[SCAN] divanadium nitride (I41/amd): D(E) averaged from about 0.2 eV below to about 0.2 eV above EF = 0.812 states/eV per atom
[PET-OMat-S (machine-learned potential)] VSi3C4 (P3m1): C44 = 76.66 GPa, Poisson's ratio (Voigt–Reuss–Hill average) = 0.255, longitudinal sound velocity vl (polycrystalline) = 10.05 km s⁻¹, speed of sound (shear waves, polycrystal) = 5.764 km s⁻¹, Debye temperature derived from elastic moduli = 862.9 K